Simulation summary

With r2SCAN meta-GGA, we obtain for Zn3MoN4 (space group Pmn21) (-2% biaxial strain in the (001) plane) a distance from molybdenum to the furthest atom in its first coordination sphere of 1.865 Å and an out-of-plane strain normal to (001) of 1.554 %.
With r2SCAN meta-GGA, we obtain for Ti₂Mo₂C₃ (space group C2/m, monoclinic) (+0.75% (001) biaxial strain) a distance from molybdenum to the furthest atom in its first coordination sphere of 2.160 Å and an out-of-plane strain normal to (001) of -0.367 %.